Simulation summary

clean (111) surface of copper, Sb atom (bonded to 3 Cu of the surface) of reacted SbBr3 (split into Sb (on Cu) and 3 × Br (on Cu)), surface coverage 1.14 nm⁻²
functional: r2SCAN+rVV10
remark: other products may be lower
shortest adsorbate–surface Sb–Cu distance: 2.49 Å
longest adsorbate–surface Sb–Cu bond: 2.55 Å
height z (z = 0 at the top heavy atom of the adsorbate-free surface): 2.0 Å